Calculated properties

Compound & Symmetry & Case & Functional & Remark & Result \\
\hline
Mn3Ni & I4/mmm & - & MEAM (force field) & without LO-TO splitting & top optical phonon 237 cm-1 \\
Hf$_2$N$_2$O(010) & P2$_1$/m & 3.4 Å film & BEEF-vdW & - & electron affinity 2.85 eV \\
CuPdMg$_3$(100) & Cmcm & 6.7 Å film & DFT (r2SCAN) & - & mean distance to the nearest neighbour 2.655 Å; distance between the film's outermost nuclei 4.671 Å; shortest distance between two atoms 2.563 Å \\
Cd$_8$S$_4$SeTe$_3$ & Pm & - & DFT (r2SCAN) & - & lattice constant a 10.38 Å; lattice constant b 4.360 Å; lattice constant c 10.38 Å \\
Sn$_3$ZnMg$_4$(110) & P4/mmm & 4.5 Å film & DFT (PBEsol) & doubtful & density of states within about 0.2 eV of the Fermi level 0.443 states/eV per atom \\
BiTi$_3$ & C2/c & - & HISS & - & density of states within about 0.4 eV of the Fermi level 0.607 states/eV per atom \\
Co$_3$Mo$_2$Nb$_2$ & P3m1 & - & PET-OMat-S (machine-learned potential) & - & transverse speed of sound in a polycrystal 3.359 km/s; elastic Debye temperature 461.8 K \\
SnPt$_9$Mg$_2$ & P4/mmm & - & vdW-DF-cx & - & density of states within about 0.4 eV of the Fermi level 0.692 states/eV per atom \\